PBEsol ΔSCF on r2SCAN+rVV10 geometries run on amorphous SiO2 with 4.1 OH per nm², C atom (in C5H13O2Si; bonded to 3 H and C) of the adsorbed product of the step O-H* + Si(nPr)(OMe)3 → O-Si(nPr)(OMe)2* + MeOH, coverage 0.69 per nm² (remark: its lab check passed, but had no case like this; one small patch, and a learned potential made the glass; the surface is metastable, as it has a lower form; the product may have lower forms) finished: C 1s core-electron binding energy (CEBE) from the adsorbate-free substrate's vacuum level on a scale anchored to one measured line = 290.68 eV
PBEsol ΔSCF on r2SCAN+rVV10 geometries run on hydroxyl-covered monoclinic HfO2(-111) with OH densities of 2.3 nm⁻² (terminal) and 2.3 nm⁻² (bridging), C atom (bonded to H, O and C, and to O of the surface) of intact adsorbed MeCHO, adsorbed at a surface density of 0.76 × 10¹⁴ per cm² (remark: its lab check passed, but had no case like this; a bond of the surface opens) finished: C 1s core-electron binding energy (CEBE) from the adsorbate-free substrate's vacuum level on a scale anchored to one measured line = 292.38 eV
PBEsol ΔSCF on r2SCAN+rVV10 geometries run on bare (110)-oriented molybdenum surface, C atom (in C8H13Pt; bonded to 3 H and Pt) of the adsorbed product of the step Pt(MeCp)Me3 → Pt(MeCp)Me2* + Me*, adsorbed at a surface density of 0.89 × 10¹⁴ per cm² (remark: its lab check passed, but had no case like this; the product may have lower forms; a charge-transfer final state, so the main line may lie higher) finished: C 1s XPS peak position on a Fermi-referenced binding-energy scale calibrated with one measured line = 283.57 eV
HSE06 ΔSCF on r2SCAN+rVV10 geometries run on bare a-InGaZnO4, C atom (in a molecule with no bond to the surface; bonded to H and 3 F) of intact adsorbed CHF3, adsorbed at a surface density of 0.86 × 10¹⁴ per cm² (remark: its lab check passed, but had no case like this; one small patch, and a learned potential made the glass; less sure, as electrons probably drifted into a level that the hole pulls down) finished: C 1s core-electron binding energy (CEBE) from the adsorbate-free substrate's vacuum level on a scale anchored to one measured line = 298.62 eV
PBEsol ΔSCF on r2SCAN+rVV10 geometries run on Si(100)-(2×1):F with F–Si–Si–F dimers, C atom (in C2H6Ga; bonded to 3 H and Ga; one of 2 alike) of reacted GaMe3 (split into C2H6Ga (on Si) and CH3 (on Si)), adsorbed at a surface density of 0.85 × 10¹⁴ per cm² (remark: its lab check passed, but had no case like this; other products may be lower) finished: C 1s core-electron binding energy (CEBE) from the adsorbate-free substrate's vacuum level on a scale anchored to one measured line = 289.37 eV
RPBE ΔSCF on r2SCAN+rVV10 geometries run on clean C54 TiSi2(001) surface, C atom (bonded to 3 H and N; one of 3 alike) of intact adsorbed NMe3, adsorbed at a surface density of 0.64 × 10¹⁴ per cm² (remark: its lab check passed, but had no case like this; the thin slab distorts; the surface is metastable, as it has a lower form) finished: C 1s XPS peak position on a Fermi-referenced binding-energy scale calibrated with one measured line = 286.27 eV
r2SCAN ΔSCF on r2SCAN+rVV10 geometries run on bare Ru(0001), C atom (in C9H9O3Ru; bonded to 2 H, C and Ru, and to Ru of the surface) of the adsorbed product of the step Ru(dmbd)(CO)3 → C9H9O3Ru* + H* (Ru(dmbd)(CO)3 dissociates at a C-H bond of one of the diene's methyls; dmbd = 2,3-dimethylbutadiene), coverage 0.99 per nm² (remark: its lab check passed, but had no case like this; the product may have lower forms) finished: C 1s XPS peak position on a Fermi-referenced binding-energy scale calibrated with one measured line = 284.09 eV
RPBE ΔSCF on r2SCAN+rVV10 geometries run on gaseous (2,4-dimethylpentadienyl)(ethylcyclopentadienyl)ruthenium (Ru(EtCp)(dmpd)), C atom (bonded to H, 2 C and Ru; C-C 1.43 Å, C-Ru 2.18 Å), isolated gas-phase molecule (remark: its lab check passed, but lacked some of these elements) finished: E_B(C 1s) (E_vac = 0, calibrated to one experimental line) = 289.90 eV, XPS chemical shift of C 1s vs. C bonded to 4 H in CH4(g) = -0.94 eV
HSE06 ΔSCF on r2SCAN+rVV10 geometries run on Al2O3 (amorphous, 7.2 surface OH per nm²), C atom (bonded to 2 H and 2 C; C-C 1.52 to 1.53 Å) of intact adsorbed butanal, adsorbed at a surface density of 0.90 × 10¹⁴ per cm² (remark: one small patch, and a learned potential made the glass; the surface is metastable, as it has a lower form) finished: C 1s core-electron binding energy (CEBE) from the adsorbate-free substrate's vacuum level on a scale anchored to one measured line = 291.17 eV
RPBE ΔSCF on r2SCAN+rVV10 geometries run on bare Ir(111), C atom (bonded to H, 2 C and Ru, and to Ir of the surface) of intact adsorbed Ru(EtCp)2, coverage 0.98 per nm² (remark: its lab check passed, but had no case like this; partly dissociated, with a bond stretched by over 18%; at best metastable, as a reacted form is lower) finished: C 1s XPS peak position on a Fermi-referenced binding-energy scale calibrated with one measured line = 285.08 eV
r2SCAN ΔSCF on r2SCAN+rVV10 geometries run on bare (111)-oriented rhodium surface, C atom (bonded to O and 2 C, and to Rh of the surface; C-O 1.40 Å, C-C 1.44 to 1.51 Å, C-surface Rh 2.08 Å) of intact adsorbed hexafluoroacetylacetone (enol), adsorbed at a surface density of 1.01 × 10¹⁴ per cm² (remark: its lab check passed, but had no case like this) finished: C 1s XPS peak position on a Fermi-referenced binding-energy scale calibrated with one measured line = 285.94 eV
r2SCAN ΔSCF on r2SCAN+rVV10 geometries run on clean TiN(100) surface, C atom (bonded to 3 H and C; one of 3 alike) of intact adsorbed NEt3, adsorbed at a surface density of 0.86 × 10¹⁴ per cm² (remark: its lab check passed, but had no case like this; the hole is probably overscreened in this small cell) finished: C 1s XPS peak position on a Fermi-referenced binding-energy scale calibrated with one measured line = 286.36 eV
PBEsol ΔSCF on r2SCAN+rVV10 geometries run on clean GaAs(110) surface, C atom (bonded to 2 H, O and C) of intact adsorbed EtOH, adsorbed at a surface density of 0.74 × 10¹⁴ per cm² (remark: its lab check passed, but had no case like this; less sure, as electrons probably drifted into a level that the hole pulls down) finished: C 1s core-electron binding energy (CEBE) from the adsorbate-free substrate's vacuum level on a scale anchored to one measured line = 291.85 eV